DFT results

[HSE06 (partly with r²SCAN force constants) + T-matrix and Boltzmann transport] B3 aluminum arsenide, copper dopant on an aluminum site (Cu_Al), charge -2, no free-carrier scattering (remark: the same calculation in r2SCAN missed its lab check on dopants that give free carriers; the defect's scattering is probably a little low): lattice thermal conductivity (LTC) with 1 × 10^17 defects/cm^3 at T = 300 K = 99.8 W/(m K), kL (300 K, defect conc. 1e18 cm⁻³) = 96.9 W/(m K), lattice thermal conductivity at 300 K for a defect concentration of 1 × 10¹⁹ cm⁻³ = 79.3 W/(m K), phononic thermal conductivity at 300 K with 1 × 10²⁰ defects per cubic centimeter = 41.0 W/(m K), phonon heat conductivity for 1 × 10²¹ defects per cubic centimeter at 300 K = 16.4 W/(m K)
[r²SCAN ΔSCF] amorphous InGaZnO_x (In/Ga/Zn molar ratio 1/2/1), O atom (neighbours Ga at 1.88 Å (which has 4 O), Ga at 1.94 Å (4 O), In at 2.16 Å (5 O), Zn at 2.29 Å (4 O); 2.33 Å from the defect) at an O vacancy (charge +2; the missing O was bonded to 2 Ga and 1 Zn; nearest metals Zn at 2.2 Å, Ga at 2.3 Å, Ga at 2.3 Å, Ga at 3.0 Å and Ga at 3.2 Å) (remark: not checked against measurements; a learned potential made the glass; without the cell's charged background, about 0.2 eV higher per unit of positive charge): core-electron binding energy shift ΔCEBE of O 1s from the O mean in the defect-free film = 0.95 eV
[PBEsol on r²SCAN geometries] clean Si(100) surface with the p(2×2) buckled-dimer reconstruction, one impact of a neutral 25 eV Ar atom, incident along the normal, aimed at a point 0.1 Å from the highest Si atom, on a line that passes 0.10 Å from Si at the top and 1.82 Å from Si 1.4 Å below the top, slab at 0 K, at the moment of the greatest force on the projectile (remark: not checked against measurements; one trajectory, not a mean): potential energy referenced to the undisturbed surface and a distant projectile = 9.28 eV
[RPBE on rescaled r²SCAN geometries] TaAs (tantalum arsenide) [I4₁md, #109], free-standing [110] nanowire (d = 0.6 nm), 8 atoms per repeat, as Ta4As4 (remark: partly reconstructed from the ideal cut): Fermi-level DOS per atom = 0.339 states/(eV atom)
[transition-state theory on r²SCAN+rVV10] bare (110) face of tungsten, hexafluoroacetylacetone (enol) adsorbed, 1.13 nm² cell: Arrhenius Ea for molecular desorption at 250 °C = 3.75 eV, log10 A (s⁻¹), molecular desorption, 250 °C = 20.1, log10 k_des (k_des in s⁻¹) for desorption of the intact molecule at 150 °C = -24.6, log10 k_des (k_des in s⁻¹) for desorption of the intact molecule at 250 °C = -16.0, log10 k_des (k_des in s⁻¹) for desorption of the intact molecule at 350 °C = -10.2, log10 k_des (k_des in s⁻¹) for desorption of the intact molecule at 450 °C = -6.1
[HSE06 on r²SCAN geometries] amorphous InGaZnO₄ with a low mass density of 4.75 g cm⁻³, O atom (bonded to 1 In, 1 Ga and 1 Zn at 1.82 to 2.15 Å), defect-free, quenched sample 6 (remark: such values missed their lab check; a learned potential made the glass): ¹⁷O C_Q = 4.03 MHz
[DFT-r2SCAN] zincblende indium(III) phosphide [F-43m, #216], calcium dopant on an indium site (Ca_In), charge -1: distance between Ca and its 4 nearest P neighbours = 2.73 angstrom, Ca–P bond-stretching force constant (4 nearest P neighbours) = 4.8 eV/Å²
[r²SCAN-D4//ωB97X-D3(BJ)] gaseous InMe2(OiPr), name: isopropoxodimethylindium (remark: not checked against measurements): IP_vert = 8.55 eV, adiabatic IE = 7.88 eV, adiabatic EA = 0.66 eV, vertical detachment energy of the anion = 1.43 eV
[HSE06 on r²SCAN+rVV10 geometries] Pb:Hf₀.₅Zr₀.₅O₂ in the antipolar Pbca phase, 3.12 cation% Pb, with compensating V_O on 1.56% of O sites, stress-free, one quasi-random Zr16Hf15PbO63 cell (remark: not checked against measurements): computed bandgap energy (counting any defect levels) = 4.3 eV
[DFT-HSE06] an O vacancy near the interface of amorphous HfO2 on amorphous InGa3Zn2O8, 0.7 Å into the amorphous InGa3Zn2O8 from interface 2, at a site bonded to 1 Ga + 1 Hf + 1 Zn (remark: one site in one model): net spin magnetic moment in charge state 0 = 0.00 Bohr magnetons, minimum Ga-Zn distance across the vacancy (q = 0) = 3.05 angstrom
[HISS] monoclinic hafnium dioxide [P2₁/c, #14], nitrogen interstitial (Nᵢ), net spin 0 μB at charge -1 and 1 μB at charge -2 (remark: a lower electronic state was found; one charge is never the lowest (negative U); such values missed their lab check): vertical defect-to-conduction-band transition energy, initial charge -2 = 4.84 eV
[DFT-PBEsol] Ti₃₆W₅₄N₁₀ (amorphous), melt-quenched (remark: its elements have begun to separate, so it may depend on the cell's size; a learned potential made the glass): DOS(EF) = 0.85 states/(eV atom)
[rev-vdW-DF2] Zr-site Hf in free-standing 1T-ZrS₂ single layer (remark: such values missed their lab check): (+2/0) thermodynamic transition level above the valence band edge = -0.58 eV, (+2/0) thermodynamic transition level below the conduction band edge = 1.71 eV, (+2/0) transition level referenced to vacuum = -7.17 eV
[ωB97M-V//PBE0-D3(BJ)] gaseous V(NEt2)4: ground-spin-state multiplicity = 2
[optB88-vdW//rev-vdW-DF2] cyclo[CH2CH2CH2CH2CH2CH2CH2CH2] adsorbed on Al-terminated θ-CuAl2(001) (remark: the same calculation in rev-vdW-DF2 missed its lab check): surface binding energy of the adsorbate, Eb (negative if bound) = -0.66 eV, formation energy w.r.t. CH₄(g) + H₂(g) = 4.80 eV
[r²SCAN-D4//ωB97X-D3(BJ)] gas-phase BHF fragmenting into BH and atomic fluorine (remark: not checked against measurements): BDE at 0 K = 6.81 eV
[RPBE] the Σ33 (118)[1-10] symmetric tilt grain boundary in bcc Nb (remark: the same calculation in r2SCAN missed its lab check): excess energy of the grain boundary per unit area = 0.937 J/m^2
[DD-r²SCAN] wurtzite gallium(III) nitride [P6₃mc, #186], nickel dopant on a gallium site (Ni_Ga), net spin 3 μB at charge 0 and 2 μB at charge -1 (remark: such barriers missed their lab check, and real ones can be far lower): electron capture barrier from Marcus theory (initial charge state 0) = 0.78 eV, classical hole capture barrier at charge -1 from the configuration coordinate diagram = 0.79 eV, Marcus barrier height for hole trapping at the defect with charge -1 = 0.67 eV
[RPBE//rev-vdW-DF2] Nb(CH₃) on Si-terminated NbSi₂(10-12) (remark: the same calculation in rev-vdW-DF2 missed its lab check): formation energy relative to Nb(s), CH₄(g) and H₂(g) = 0.34 eV
[ωB97M-V/SMD//B3LYP-D4] reaction of the HF₂⁻ anion with Y(OH)₂(H₂O)–OY(OH)₂(H₂O) (model compound for Y₂O₃) that cleaves the Y–O linkage in water, 3 further explicit waters, etchant at 1 mol/L, a path on which the metal first binds the new group (remark: this method missed its lab check; the change with temperature is unreliable; the metal has fewer neighbors than in many solids, so may react far more easily than its film; the metal may hold too few waters; ωB97M-V's barriers on metals are below measured ones; forms with a further bridge, which can be much lower, were left out): Gibbs free energy barrier at 80 °C (largest rise from the reactants or any preceding minimum) = 45.3 kJ/mol, log10 of the per-bond transition state theory rate in s⁻¹ at 80 °C in 1 M etchant = 6.2
[harmonic transition-state theory on r²SCAN+rVV10//rev-vdW-DF2] surface reaction MoOF₄_ads → MoOF₃_ads + F_ads on single-crystal Mo(110) (remark: the same calculation in rev-vdW-DF2 missed its lab check on barriers; it probably has a faster way to split): log10 of the forward rate constant in s⁻¹ at 200 °C = 11.5, log10 of the forward rate constant in s⁻¹ at 300 °C = 11.7, log10 of the forward rate constant in s⁻¹ at 400 °C = 11.8, lg(k_rev/s⁻¹) at 300 °C, site-normalised, unit coverages = 6.1, log10 of the probability of reaction per surface impingement from the gas at 300 °C = 0.0
[harmonic transition-state theory on optB88-vdW//rev-vdW-DF2] surface reaction CF₂O_ads → CF₂_ads + O_ads on single-crystal Ru(0001) (remark: the same calculation in rev-vdW-DF2 missed its lab check on barriers): log10 of the forward rate constant in s⁻¹ at 200 °C = 5.9, log10 of the forward rate constant in s⁻¹ at 300 °C = 7.2, log10 of the forward rate constant in s⁻¹ at 400 °C = 8.1, lg(k_rev/s⁻¹) at 300 °C, site-normalised, unit coverages = 1.9, log10 of the probability of reaction per surface impingement from the gas at 300 °C = -2.2
[ωB97M-V//ωB97X-D3(BJ)] electron-induced ion-pair dissociation of gaseous CHF₂OCH₃ into the CHF₂⁻ anion and a rearranged OCH₃⁺ cation, parent molecule: difluoromethyl methyl ether (remark: not checked against measurements): thermodynamic energy threshold E_thr at 0 K = 10.70 eV
[r²SCAN+rVV10] Ru_2 supported on Ge(100)(2×1)-H, two H per dimer (one on each dimer atom), lowest form found, including any reaction with the surface (remark: this method missed its lab check; may include a change of the surface itself; it reacts with the surface, and a lower structure may well be missing): binding energy per atom relative to isolated adatoms (positive = bound) = 0.39 eV, E_f/atom, referenced to the bulk metal = 2.17 eV, energy released per atom on forming the adsorbed cluster from free gas-phase atoms (positive if exothermic) = 4.50 eV